DFT results

PBEsol, with faces that a learned potential relaxed and DFT didn't predicts that Pb₂Pd₃La₃ (P6₃/mcm) (face: (0 0 1)) has a formation energy of a 5 nm particle, from slabs that a learned potential relaxed and DFT didn't of -0.426 eV per atom.
r2SCAN+rVV10 gives SnGe₆As (P3̄m1) a magnetic moment of 0.00 μB/atom.